{"formula": "aluminium phosphide (AlP)", "sg": "F-43m", "case": "undissociated 60° dislocation, Burgers vector 1/2⟨110⟩, line along ⟨110⟩, glide plane (111), core structure: glide set, with a 5/7 ring and a single period, dipole array with cores 19 Å apart", "xc": "dielectric-dependent r2SCAN hybrid on r2SCAN geometries", "remark": "the same calculation in HSE06 missed its lab check", "E_HOMO − E_VBM(bulk) over both dislocation cores, with bulk Eg = 2.58 eV [eV]": 0.68, "lowest unoccupied level relative to the bulk VBM (over both cores, bulk band gap 2.58 eV) [eV]": 2.12}
{"formula": "gallium(III) phosphide (GaP)", "sg": "F-43m", "case": "90° Lomer dislocation, Burgers vector 1/2⟨110⟩, line along ⟨110⟩, glide plane (001), core structure: 5/7 ring, dipole array with cores 19 Å apart", "xc": "r2SCAN", "remark": "the same calculation in HSE06 missed its lab check; the crystal between the cell's cores is strongly sheared", "E_HOMO − E_VBM(bulk) over both dislocation cores, with bulk Eg = 1.85 eV [eV]": 0.34, "lowest unoccupied level relative to the bulk VBM (over both cores, bulk band gap 1.85 eV) [eV]": 1.14}
{"formula": "AlN", "sg": "P63mc", "case": "threading edge (a-type) dislocation, Burgers vector 1/3⟨11-20⟩, line along [0001], glide plane (1-100), core structure: 5/7 ring, dipole array with cores 18 Å apart", "xc": "dielectric-dependent r2SCAN hybrid on r2SCAN geometries", "remark": "the same calculation in HSE06 missed its lab check", "highest occupied electronic state referenced to the bulk valence band edge (bulk Eg = 6.64 eV) [eV]": 2.98, "lowest unoccupied state above the bulk valence band maximum, for a bulk band gap of 6.64 eV [eV]": 6.35}
{"formula": "zinc telluride (ZnTe)", "sg": "F-43m", "case": "90° Shockley partial dislocation, Burgers vector 1/6⟨112⟩, line along ⟨110⟩, glide plane (111), core structure: glide set, unreconstructed, dipole array with cores 20 Å apart", "xc": "dielectric-dependent r2SCAN hybrid on r2SCAN geometries", "remark": "the same calculation in HSE06 missed its lab check", "E_HOMO − E_VBM(bulk) over both dislocation cores, with bulk Eg = 2.5 eV [eV]": 1.25, "lowest unoccupied level relative to the bulk VBM (over both cores, bulk band gap 2.5 eV) [eV]": 2.18}